- Ta₂SC [P6₃/mmc]: PBEsol DOS within ~0.2 eV of EF 0.362 states/eV per atom
- SnSiC2 [Pmm2]: r2SCAN DOS within ~0.2 eV of EF 0.289 states/eV per atom, avg. Fermi velocity vF 6.638 10⁵ m/s
- barium tungsten indium oxide (Ba₂WInO₆) [Fm3̄m], on the lattice of Ba2WAlO6: PBEsol DOS within ~0.2 eV of EF 0.690 states/eV per atom, G_Hill 108.3 GPa, Hill-averaged Young's modulus 288.2 GPa, stiffness matrix element C11 492.4 GPa, stiffness matrix element C12 177.8 GPa, stiffness matrix element C44 84.09 GPa
- Zr2TaTe6 [C2/m]: HSE06+D3(BJ) DOS within ~0.2 eV of EF 0.329 states/eV per atom
- WMo₂Ge₂Si₄ [C2/m]: PBEsol DOS within ~0.2 eV of EF 0.112 states/eV per atom
- HfZr₂STe₅ [Cm], -0.5% biaxial strain in the (001) plane: vdW-DF3-opt1 DOS within ~0.2 eV of EF 0.237 states/eV per atom
- intermetallic Ru₅InAl₄ [P4/mmm], on the lattice of Fe5InAl4: r2SCAN DOS within ~0.2 eV of EF 0.712 states/eV per atom
- ZrTiFe₂Ir₂Ga₂ [P4̄m2]: HLE17 DOS within ~0.2 eV of EF 0.154 states/eV per atom
- alpha-aluminum, +2.25% shear strain between [001] and [110]: r²SCAN+D4 DOS within ~0.2 eV of EF 0.345 states/eV per atom, avg. Fermi velocity vF 15.39 10⁵ m/s, strain-induced change in total energy 1.182 meV/atom, shear stress 1.328 GPa
- TaW4Cr4 [I4/mmm]: PBEsol DOS within ~0.2 eV of EF 0.554 states/eV per atom, G_Hill 121.6 GPa, Hill-averaged Young's modulus 319.5 GPa, stiffness matrix element C11 486.2 GPa, stiffness matrix element C12 186.6 GPa, stiffness matrix element C13 184.9 GPa
- Cu3Au-type PtCu₃, -2% biaxial strain in the (110) plane: TM DOS within ~0.2 eV of EF 0.457 states/eV per atom
- intermetallic NbNi₃ [Pmmn], -1% uniaxial strain along [100]: SG4 DOS within ~0.2 eV of EF 0.646 states/eV per atom, strain-induced change in total energy 1.314 meV/atom, σ (uniaxial, tension positive) -3.158 GPa
- chromium palladium telluride (Cr₂PdTe₆) [P3̄1m], at 8 GPa: OFR2 DOS within ~0.2 eV of EF 0.374 states/eV per atom, spin polarisation near the Fermi level 35.81 %, maximum local spin moment 2.700 μB
- HfRh4In2Si [P4/mmm], -2% biaxial strain in the (001) plane: r²SCAN-L DOS within ~0.2 eV of EF 0.427 states/eV per atom
- praseodymium iron carbide (PrFe₂C₂) [I4/mmm]: WC DOS within ~0.2 eV of EF 1.607 states/eV per atom, spin polarisation near the Fermi level 75.78 %, maximum local spin moment 1.838 μB
- calcium gold phosphide (CaAuP) [I4̄m2]: r2SCAN DOS within ~0.2 eV of EF 0.200 states/eV per atom, G_Hill 28.81 GPa, Hill-averaged Young's modulus 77.22 GPa, stiffness matrix element C11 122.8 GPa, stiffness matrix element C12 46.02 GPa, stiffness matrix element C13 58.22 GPa